{"compound": "In8Pd2Ni3", "space_group": "Cmmm", "method": "r²SCAN", "ρλ along the worst axis [×10⁻¹⁶ Ω m²]": 12.6}
{"compound": "Ti2Zr3Ge3", "space_group": "P63/mcm", "method": "r²SCAN", "ρλ along the worst axis [×10⁻¹⁶ Ω m²]": 31.1}
{"compound": "Al8Zr3Sc", "space_group": "R3m", "method": "r²SCAN", "ρλ along the worst axis [×10⁻¹⁶ Ω m²]": 33.6, "spin polarisation of the current [%]": -18}
{"compound": "ZnPdZr", "space_group": "Cmcm", "method": "r²SCAN", "ρλ along the worst axis [×10⁻¹⁶ Ω m²]": 17.2}
{"compound": "Pd2Pt3Cu2", "space_group": "C2/m", "method": "r²SCAN", "ρλ along the worst axis [×10⁻¹⁶ Ω m²]": 16.8}
{"compound": "Sn4Pd4Y3", "space_group": "Immm", "method": "r²SCAN", "ρλ along the worst axis [×10⁻¹⁶ Ω m²]": 62.9}
{"compound": "Fe3MnMo2", "space_group": "P63/mmc", "method": "r²SCAN", "ρλ along the worst axis [×10⁻¹⁶ Ω m²]": 24.3, "spin polarisation of the current [%]": 29}
{"compound": "NiRh6Pt", "space_group": "P4/mmm", "method": "r²SCAN", "ρλ along the worst axis [×10⁻¹⁶ Ω m²]": 6.26, "spin polarisation of the current [%]": -32}
{"compound": "Al4Zn3AgY2", "space_group": "P-4m2", "method": "r²SCAN", "ρλ along the worst axis [×10⁻¹⁶ Ω m²]": 17.3}
{"compound": "GaAu2Mg3", "space_group": "Immm", "method": "r²SCAN", "ρλ along the worst axis [×10⁻¹⁶ Ω m²]": 24.2}
{"compound": "NiZrScSi2", "space_group": "C2/m", "method": "r²SCAN", "ρλ along the worst axis [×10⁻¹⁶ Ω m²]": 26.1}
{"compound": "InPdZr", "space_group": "P-62m", "method": "r²SCAN", "ρλ along the worst axis [×10⁻¹⁶ Ω m²]": 174}